First-principles data

* NiSnO3 (R-3): Boltzmann equation in r2SCAN+U off-diagonal share of the phonon thermal conductivity at 300 K in an r2SCAN+U BTE calculation 2.00 %, r2SCAN+U BTE mode-averaged phonon linewidth normalized by frequency at 300 K 1.40 %
* CdZn₃Ni₄Pd₂Pt₂O₁₆ (#25): Boltzmann equation in r2SCAN+U off-diagonal share of the phonon thermal conductivity at 300 K in an r2SCAN+U BTE calculation 2.07 %, r2SCAN+U BTE mode-averaged phonon linewidth normalized by frequency at 300 K 0.95 %
* ZnNi2O4 (I41/a): Boltzmann equation in r2SCAN+U off-diagonal share of the phonon thermal conductivity at 300 K in an r2SCAN+U BTE calculation 1.68 %, r2SCAN+U BTE mode-averaged phonon linewidth normalized by frequency at 300 K 1.05 %
* KCuO₂ (#127): Boltzmann equation in r2SCAN+U off-diagonal share of the phonon thermal conductivity at 300 K in an r2SCAN+U BTE calculation 2.32 %, lattice thermal conductivity anisotropy κ_max/κ_min at 300 K (r2SCAN+U) 9.9, smallest principal value of the r2SCAN+U lattice thermal conductivity tensor at 300 K 3.15 W/(m·K), mode-averaged phonon linewidth normalized by frequency at 300 K in r2SCAN with a Hubbard U correction 3.0 %, directionally averaged κL at 300 K (BTE, r2SCAN+U) 12.46 W/(m·K)
* double perovskite Ba₂MnWO₆ (#225): Boltzmann equation in r2SCAN+U off-diagonal share of the phonon thermal conductivity at 300 K in an r2SCAN+U BTE calculation 7.87 %, r2SCAN+U BTE mode-averaged phonon linewidth normalized by frequency at 300 K 2.23 %
* SrHfV₂O₈ (#15): Boltzmann equation in r2SCAN+U off-diagonal share of the phonon thermal conductivity at 300 K in an r2SCAN+U BTE calculation 30.71 %, r2SCAN+U Boltzmann-transport phonon thermal conductivity anisotropy factor (highest/lowest direction) at T = 300 K 1.60, minimum over directions of the lattice thermal conductivity κl at 300 K from Boltzmann transport using r2SCAN with a Hubbard U correction 0.97 W/(m·K), mode-averaged phonon linewidth normalized by frequency at 300 K in r2SCAN with a Hubbard U correction 5.3 %, average lattice thermal conductivity at 300 K (r2SCAN+U) 1.24 W/(m·K)
* La₅V₂O₁₂ (#5): Boltzmann equation in r2SCAN+U off-diagonal share of the phonon thermal conductivity at 300 K in an r2SCAN+U BTE calculation 21.62 %, mode-averaged phonon linewidth normalized by frequency at 300 K in r2SCAN with a Hubbard U correction 4.6 %
* AlTiB₂O₆ (#15): Boltzmann equation in r2SCAN+U off-diagonal share of the phonon thermal conductivity at 300 K in an r2SCAN+U BTE calculation 3.47 %, r2SCAN+U BTE mode-averaged phonon linewidth normalized by frequency at 300 K 0.87 %
* MgMnTi2O6 (R3): Boltzmann equation in r2SCAN+U off-diagonal share of the phonon thermal conductivity at 300 K in an r2SCAN+U BTE calculation 5.97 %, r2SCAN+U BTE mode-averaged phonon linewidth normalized by frequency at 300 K 2.17 %
* Ga4V2O9 (P-3c1): Boltzmann equation in r2SCAN+U off-diagonal share of the phonon thermal conductivity at 300 K in an r2SCAN+U BTE calculation 16.85 %, mode-averaged phonon linewidth normalized by frequency at 300 K in r2SCAN with a Hubbard U correction 2.9 %
* Sr5Cu2O8 (I4/mmm): Boltzmann equation in r2SCAN+U off-diagonal share of the phonon thermal conductivity at 300 K in an r2SCAN+U BTE calculation 9.13 %, r2SCAN+U Boltzmann-transport phonon thermal conductivity anisotropy factor (highest/lowest direction) at T = 300 K 1.20, minimum over directions of the lattice thermal conductivity κl at 300 K from Boltzmann transport using r2SCAN with a Hubbard U correction 4.52 W/(m·K), mode-averaged phonon linewidth normalized by frequency at 300 K in r2SCAN with a Hubbard U correction 2.5 %, average lattice thermal conductivity at 300 K (r2SCAN+U) 4.81 W/(m·K)
* Sr₂Y₄Cu₂Fe₂O₁₃ (#15): Boltzmann equation in r2SCAN+U off-diagonal share of the phonon thermal conductivity at 300 K in an r2SCAN+U BTE calculation 24.46 %, r2SCAN+U BTE mode-averaged phonon linewidth normalized by frequency at 300 K 2.65 %
* MgNi₂O₃ (#71): Boltzmann equation in r2SCAN+U off-diagonal share of the phonon thermal conductivity at 300 K in an r2SCAN+U BTE calculation 0.94 %, mode-averaged phonon linewidth normalized by frequency at 300 K in r2SCAN with a Hubbard U correction 1.1 %
* Sr4Cu2O7 (P21/c): Boltzmann equation in r2SCAN+U off-diagonal share of the phonon thermal conductivity at 300 K in an r2SCAN+U BTE calculation 10.40 %, r2SCAN+U Boltzmann-transport phonon thermal conductivity anisotropy factor (highest/lowest direction) at T = 300 K 1.34, minimum over directions of the lattice thermal conductivity κl at 300 K from Boltzmann transport using r2SCAN with a Hubbard U correction 3.31 W/(m·K), r2SCAN+U BTE mode-averaged phonon linewidth normalized by frequency at 300 K 2.88 %, directionally averaged κL at 300 K (BTE, r2SCAN+U) 3.77 W/(m·K)
* NaCuO₂ (#14): Boltzmann equation in r2SCAN+U off-diagonal share of the phonon thermal conductivity at 300 K in an r2SCAN+U BTE calculation 4.73 %, lattice thermal conductivity anisotropy κ_max/κ_min at 300 K (r2SCAN+U) 2, smallest principal value of the r2SCAN+U lattice thermal conductivity tensor at 300 K 4.73 W/(m·K), mode-averaged phonon linewidth normalized by frequency at 300 K in r2SCAN with a Hubbard U correction 1.5 %, directionally averaged κL at 300 K (BTE, r2SCAN+U) 6.67 W/(m·K)
* Ni₂(SO₄)₃ (#148): Boltzmann equation in r2SCAN+U off-diagonal share of the phonon thermal conductivity at 300 K in an r2SCAN+U BTE calculation 18.13 %, mode-averaged phonon linewidth normalized by frequency at 300 K in r2SCAN with a Hubbard U correction 2.0 %
* CuZnVO4 (Imma): Boltzmann equation in r2SCAN+U off-diagonal share of the phonon thermal conductivity at 300 K in an r2SCAN+U BTE calculation 6.93 %, r2SCAN+U BTE mode-averaged phonon linewidth normalized by frequency at 300 K 3.32 %
* La₃VO₆ (#36): Boltzmann equation in r2SCAN+U off-diagonal share of the phonon thermal conductivity at 300 K in an r2SCAN+U BTE calculation 15.45 %, mode-averaged phonon linewidth normalized by frequency at 300 K in r2SCAN with a Hubbard U correction 2.9 %
* TiVO₃ (#161): Boltzmann equation in r2SCAN+U off-diagonal share of the phonon thermal conductivity at 300 K in an r2SCAN+U BTE calculation 2.38 %, r2SCAN+U BTE mode-averaged phonon linewidth normalized by frequency at 300 K 1.27 %
* Ca2V3O8 (C2/m): Boltzmann equation in r2SCAN+U off-diagonal share of the phonon thermal conductivity at 300 K in an r2SCAN+U BTE calculation 10.10 %, mode-averaged phonon linewidth normalized by frequency at 300 K in r2SCAN with a Hubbard U correction 3.5 %
* delta-Mn₂GeO₄: Boltzmann equation in r2SCAN+U off-diagonal share of the phonon thermal conductivity at 300 K in an r2SCAN+U BTE calculation 6.38 %, mode-averaged phonon linewidth normalized by frequency at 300 K in r2SCAN with a Hubbard U correction 2.3 %
* Ba₂Cu₂O₅ (#33): Boltzmann equation in r2SCAN+U off-diagonal share of the phonon thermal conductivity at 300 K in an r2SCAN+U BTE calculation 12.72 %, lattice thermal conductivity anisotropy κ_max/κ_min at 300 K (r2SCAN+U) 1.2, smallest principal value of the r2SCAN+U lattice thermal conductivity tensor at 300 K 2.10 W/(m·K), mode-averaged phonon linewidth normalized by frequency at 300 K in r2SCAN with a Hubbard U correction 2.2 %, directionally averaged κL at 300 K (BTE, r2SCAN+U) 2.32 W/(m·K)
* MoO(PO₄) (#9): Boltzmann equation in r2SCAN+U off-diagonal share of the phonon thermal conductivity at 300 K in an r2SCAN+U BTE calculation 5.25 %, r2SCAN+U BTE mode-averaged phonon linewidth normalized by frequency at 300 K 1.69 %
* MnPdPt₂O₆ (#146): Boltzmann equation in r2SCAN+U off-diagonal share of the phonon thermal conductivity at 300 K in an r2SCAN+U BTE calculation 0.78 %, r2SCAN+U BTE mode-averaged phonon linewidth normalized by frequency at 300 K 0.81 %
* CuNb2O6 (Pbcn): Boltzmann equation in r2SCAN+U off-diagonal share of the phonon thermal conductivity at 300 K in an r2SCAN+U BTE calculation 14.39 %, r2SCAN+U BTE mode-averaged phonon linewidth normalized by frequency at 300 K 1.99 %
* Cu₂CdO₄ (#88): Boltzmann equation in r2SCAN+U off-diagonal share of the phonon thermal conductivity at 300 K in an r2SCAN+U BTE calculation 3.93 %, r2SCAN+U Boltzmann-transport phonon thermal conductivity anisotropy factor (highest/lowest direction) at T = 300 K 1.26, minimum over directions of the lattice thermal conductivity κl at 300 K from Boltzmann transport using r2SCAN with a Hubbard U correction 8.50 W/(m·K), mode-averaged phonon linewidth normalized by frequency at 300 K in r2SCAN with a Hubbard U correction 1.5 %, average lattice thermal conductivity at 300 K (r2SCAN+U) 9.24 W/(m·K)
* BaCuO₂(O₂) (#2): Boltzmann equation in r2SCAN+U off-diagonal share of the phonon thermal conductivity at 300 K in an r2SCAN+U BTE calculation 7.86 %, r2SCAN+U BTE mode-averaged phonon linewidth normalized by frequency at 300 K 3.88 %
* Ba₂Ca₃Cu₄HgO₁₀ (#123): Boltzmann equation in r2SCAN+U off-diagonal share of the phonon thermal conductivity at 300 K in an r2SCAN+U BTE calculation 13.00 %, mode-averaged phonon linewidth normalized by frequency at 300 K in r2SCAN with a Hubbard U correction 3.3 %
* Sr3Cu2O5 (Immm): Boltzmann equation in r2SCAN+U off-diagonal share of the phonon thermal conductivity at 300 K in an r2SCAN+U BTE calculation 5.53 %, mode-averaged phonon linewidth normalized by frequency at 300 K in r2SCAN with a Hubbard U correction 2.3 %
* CrHfSbO6 (P42nm): Boltzmann equation in r2SCAN+U off-diagonal share of the phonon thermal conductivity at 300 K in an r2SCAN+U BTE calculation 1.73 %, r2SCAN+U BTE mode-averaged phonon linewidth normalized by frequency at 300 K 0.90 %
* NaAgCu2O4 (P-1): Boltzmann equation in r2SCAN+U off-diagonal share of the phonon thermal conductivity at 300 K in an r2SCAN+U BTE calculation 2.16 %, mode-averaged phonon linewidth normalized by frequency at 300 K in r2SCAN with a Hubbard U correction 1.5 %
* Ca₃Mo₂O₇ (#9): Boltzmann equation in r2SCAN+U off-diagonal share of the phonon thermal conductivity at 300 K in an r2SCAN+U BTE calculation 13.17 %, mode-averaged phonon linewidth normalized by frequency at 300 K in r2SCAN with a Hubbard U correction 1.9 %